First-principles data

CdSiAsP (Cc) | HSE06 hybrid DFT | calculated least direct gap 1.82 eV | calculated band gap with spin-orbit coupling 1.80 eV
Hf3Cu4Si2 (P-62m), start: PBEsol | G0W0 from PBEsol | lifetime of electrons at 2 eV by G0W0 from PBEsol 6.6 fs | inelastic mean free path of electrons at 2 eV by G0W0 from PBEsol 1.7 nm | lifetime of holes at 2 eV by G0W0 from PBEsol 8.8 fs | inelastic mean free path of holes at 2 eV by G0W0 from PBEsol 2.1 nm | inelastic mean free path of electrons at 5 eV by G0W0 from PBEsol 0.7 nm
tetradymite-type Hf2PTe2 (R-3m) | r2SCAN meta-GGA | magnetic moment 0.00 μB/atom
CaZnBi2 (I4/mmm) | r2SCAN, from the optical spectrum | plasma energy of the free electrons 4.36 eV
Sc4C3 (I-43d), temperature: 300, bands: hse06, carriers: electrons, doping: 19 | r2SCAN's bands fitted to HSE06's (with spin-orbit coupling) | band gap of the bands used, in HSE06 with spin-orbit coupling 0.97 eV
SrP6N12H4 (Cmce) | HSE06 hybrid DFT | calculated band gap 6.10 eV
Fe7Ga (P4/mmm) | r2SCAN+rVV10 | volume 11.7 Å³/atom
BiInTeO6 (P312) | r2SCAN meta-GGA | formation energy -1.39 eV/atom
Ba3Au4Sn4 (Immm) | DFT (PBEsol) | volume 28.5 Å³/atom
TiSn2O4 (P42/mbc) | r2SCAN+U | free path beyond which half of the heat is carried at 300 K by the Boltzmann equation in r2SCAN+U 37.6 nm | mean lattice thermal conductivity with one isotope of each element at 300 K by the Boltzmann equation in r2SCAN+U 4.35 W/(m K) | share of the heat-carrying phonons' scattering that is by four-phonon collisions at 300 K by the Boltzmann equation in r2SCAN+U 10.0 %
SrN2 (I4/mmm) | r2SCAN+rVV10 | shear modulus 40 GPa | Young's modulus 102 GPa
Pb2B2O5 (P1) | DD-RSH-CAM with spin-orbit coupling | calculated excess of the least direct gap over the band gap by DD-RSH-CAM 0.11 eV